DFT results

r²SCAN+rVV10 run on adsorbed SnCl₄ on the hydroxylated (1̄11) surface of monoclinic ZrO₂, with 4.5 bridging OH groups per nm², molecularly adsorbed at 0.75 per nm² (remark: a bond of the surface opens) finished: shortest Cl-Zr bond length between adsorbate and surface = 2.79 angstrom, shortest Sn-O bond length between adsorbate and surface = 2.10 angstrom, shortest H···Cl hydrogen-bond distance (surface O-H donor) = 2.08 angstrom, largest Sn-Cl bond length change, adsorbed minus free molecule = 0.250 angstrom